Calculated properties

Q: What does HSE06 give for a FeNbGe$_2$(100) slab (#129) (slab thickness = 7.2 Å)?
A: The average DOS within approximately ±0.2 eV of the Fermi level is 0.333 states/eV per atom, the spin polarization ratio near the Fermi energy is 5.19 % and the largest on-site spin moment is 2.992 μB.

Task: estimate the r²SCAN result for a (100) film of HfWSi (about 10 Å thick, with Ta for the outermost Hf).
Answer: average DOS within approximately ±0.2 eV of the Fermi level 0.635 states/eV per atom

Task: estimate the r2SCAN+rVV10 result for Zr$_5$NiZn$_4$ (#123).
Answer: average DOS within approximately ±0.2 eV of the Fermi level 0.727 states/eV per atom

Task: estimate the r²SCAN result for a BaGa$_5$(10$\bar{1}$0) slab (#191) (slab thickness = 7.9 Å) (remark: doubtful).
Answer: average DOS within approximately ±0.2 eV of the Fermi level 0.275 states/eV per atom

Task: estimate the HSEsol result for a Sc$_2$CuS(001) slab (#63) (slab thickness = 11.2 Å).
Answer: average DOS within approximately ±0.2 eV of the Fermi level 0.394 states/eV per atom

Q: What does r²SCAN give for a D019 Fe$_3$Ga(10$\bar{1}$0) slab (slab thickness = 4.4 Å)?
A: The average DOS within approximately ±0.2 eV of the Fermi level is 0.643 states/eV per atom, the spin polarization ratio near the Fermi energy is -49.54 % and the largest on-site spin moment is 2.684 μB.

Q: What does vdW-DF2 give for a TiGe(001) slab (#63) (slab thickness = 12.8 Å)?
A: The average DOS within approximately ±0.2 eV of the Fermi level is 0.564 states/eV per atom.

Q: What does r2SCAN+SOC give for a GaGe$_2$Sb(110) slab (#122) (slab thickness = 6.3 Å) (remark: doubtful)?
A: The average DOS within approximately ±0.2 eV of the Fermi level is 0.252 states/eV per atom.

Q: What does r2SCAN+rVV10 give for the (110) surface of VNiGa (I4mm) (11.3 Å film)?
A: The average DOS within approximately ±0.2 eV of the Fermi level is 0.841 states/eV per atom.

Task: estimate the BLYP result for the (11-20) surface of LaPdGaAl (R3m) (6.4 Å film).
Answer: average DOS within approximately ±0.2 eV of the Fermi level 0.906 states/eV per atom

Task: estimate the HISS result for a MgPtAgGa(110) slab (#216) (slab thickness = 6.7 Å) (remark: doubtful).
Answer: average DOS within approximately ±0.2 eV of the Fermi level 0.284 states/eV per atom

Task: estimate the HISS result for a HfZr$_2$Cu(110) slab (#123) (slab thickness = 6.7 Å).
Answer: average DOS within approximately ±0.2 eV of the Fermi level 1.062 states/eV per atom

Q: What does r2SCAN+rVV10 give for a WAl(001) slab (#227) (slab thickness = 10.9 Å) (remark: doubtful)?
A: The average DOS within approximately ±0.2 eV of the Fermi level is 0.543 states/eV per atom.

Q: What does r²SCAN give for a CuAl$_{11}$(100) slab (#12) (slab thickness = 21.7 Å)?
A: The average DOS within approximately ±0.2 eV of the Fermi level is 0.361 states/eV per atom.

Q: What does HISS give for MnFeAs (#189)?
A: The average DOS within approximately ±0.2 eV of the Fermi level is 0.243 states/eV per atom, the spin polarization ratio near the Fermi energy is 31.54 % and the largest on-site spin moment is 3.980 μB.
Measurements on MnFeAs (tetragonal, P4/nmm) find an ordered moment of 3.6 μB (for Mn, 290 K).

Task: estimate the r²SCAN result for a HfRuCoAl(110) slab (#216) (slab thickness = 4.3 Å) (remark: doubtful).
Answer: average DOS within approximately ±0.2 eV of the Fermi level 0.817 states/eV per atom

Q: What does r2SCAN+D3(BJ)+SOC give for YPt$_2$Al (#166)?
A: The average DOS within approximately ±0.2 eV of the Fermi level is 0.451 states/eV per atom and the mean Fermi velocity ⟨v$_F$⟩ is 6.051 10⁵ m/s.

Q: What does r2SCAN+rVV10 give for a La$_5$CoAu$_2$(100) slab (#55) (slab thickness = 9.0 Å)?
A: The average DOS within approximately ±0.2 eV of the Fermi level is 1.049 states/eV per atom.

Task: estimate the LDA result for a Sc$_2$Zr$_2$Ag(110) slab (#139) (slab thickness = 9.0 Å).
Answer: average DOS within approximately ±0.2 eV of the Fermi level 1.455 states/eV per atom

Task: estimate the r²SCAN result for a Rh$_3$Sn$_4$(100) slab (#12) (slab thickness = 18.8 Å).
Answer: average DOS within approximately ±0.2 eV of the Fermi level 0.441 states/eV per atom

Q: What does HSE06 give for a (110) thin film of MgAuSb (≈11-Å-thick layer with the outermost Mg substituted by Cd, indices in the ordered crystal's lattice basis)?
A: The average DOS within approximately ±0.2 eV of the Fermi level is 0.170 states/eV per atom.

Task: estimate the PBEsol result for a MnCu$_4$In(10$\bar{1}$0) slab (#186) (slab thickness = 8.4 Å).
Answer: average DOS within approximately ±0.2 eV of the Fermi level 0.435 states/eV per atom and spin polarization ratio near the Fermi energy -10.58 %

Q: What does MS-B86bl give for a TaNb$_2$Si$_6$(001) slab (#21) (slab thickness = 19.7 Å)?
A: The average DOS within approximately ±0.2 eV of the Fermi level is 0.519 states/eV per atom.

Q: What does r2SCAN+rVV10 give for a Co$_2$GaGe$_2$(0001) slab (#164) (slab thickness = 18.9 Å)?
A: The average DOS within approximately ±0.2 eV of the Fermi level is 0.381 states/eV per atom.